DFT results

At the PBE0-D3(BJ) on r2SCAN+rVV10 geometries level, the reaction Si-N + NH3 → Si-NH2 + H-N of one molecule with one Si-N bond in amorphous SiOCN with 11% H (modelled as Si40O40N18C10H14) (at one 1.8 Å bond picked for a low transition state, with the attacked Si bonded to 1 O, 2 N and 1 C, and the leaving N to 3 Si at angles of 111° and 131° to the bond) (remark: the same calculation in r2SCAN+rVV10 missed its lab check on reaction energies; the glass is a bond-switching model) shows a reaction energy relative to the gas-phase molecule and the pristine glass (negative = exothermic) of -0.65 eV.